Simulation summary

Compound & Case & Method & Remark & +3/+2 trap level above the valence band edge of amorphous In$_2$O$_3$ [eV] \\
\hline
V_O–Cl complex near the a-HfO$_2$/a-In$_2$O$_3$ interface & 2.4 Å into the amorphous In2O3 from interface 1 & TASK & one site in one model; a metastable level in HSE06; the glass itself may hold the carrier; includes a wider rearrangement of the stack; the same calculation in HSE06 missed its lab check & 0.56 \\